First-principles data

Formula	Symmetry	Case	Functional	Result
Si₃CGe₂	Cm	neutral germanium-on-carbon antisite defect, 30-atom supercell	LDA	density of states within about 0.4 eV of the Fermi level 0.072 states/eV per atom
Si₄Ge₃C	P4̄3m	neutral silicon-on-germanium antisite defect, 32-atom supercell	GGA-PBE	density of states within about 0.4 eV of the Fermi level 0.093 states/eV per atom
NiCr₂O₄	I4₁/amd	substitutional copper on the nickel site, on 1 of 4 sublattice sites	LDA	density of states within about 0.4 eV of the Fermi level 0.538 states/eV per atom; spin polarisation near the Fermi level 94.51 %; net spin moment of the cell 16.99 μB; largest spin moment on one atom 2.564 μB
AuCu₂AsSe₂S₂	Cmm2	-	LDA	density of states within about 0.4 eV of the Fermi level 0.548 states/eV per atom
PtPd₃Ge₂Si₂	Pm	-	GGA-PBEsol	density of states within about 0.4 eV of the Fermi level 0.259 states/eV per atom
NbAl	Cmmm	substitutional zinc on the aluminum site (site 2 of 2), Zn doping level: 16.7%	GGA-PBEsol	density of states within about 0.4 eV of the Fermi level 0.543 states/eV per atom
SiC	C2	-	PBEsol+D3(BJ)	density of states within about 0.4 eV of the Fermi level 0.196 states/eV per atom
SrCuOS	Pm	-	LDA	density of states within about 0.4 eV of the Fermi level 0.327 states/eV per atom